First-principles data

the gas-phase ligand exchange Ru(C2H5)Cp(CO)2 + SiH3N(CH3)2 → Ru(N(CH3)2)Cp(CO)2 + SiH3CH2CH3 by transition-state theory with Eckart tunneling on ωB97M-V//ωB97X-D3(BJ) (remark: not checked against measurements; part of the path wasn't followed, so the barrier may be higher) => log10 of the high-pressure-limit rate constant (cm³ molecule⁻¹ s⁻¹) at 100 °C -52.0, log10 of the high-pressure-limit rate constant (cm³ molecule⁻¹ s⁻¹) at 200 °C -44.5, log10 of the high-pressure-limit rate constant (cm³ molecule⁻¹ s⁻¹) at 300 °C -39.6, log10 of the high-pressure-limit rate constant (cm³ molecule⁻¹ s⁻¹) at 400 °C -36.1
rutile (TiO2), v_{O} defect, charge 0, spin 1, about C1 symmetry, nucleus: Ti with 6 O at 2.00 to 2.03 Å, with the most spin by PBEsol on HSE06 geometries (remark: hardly checked against measurements for such a metal; much of the isotropic part may be the PAW potential's error; the orbital term is left out, and may be large) => isotropic hyperfine parameter a for ⁴⁷Ti 5.89 MHz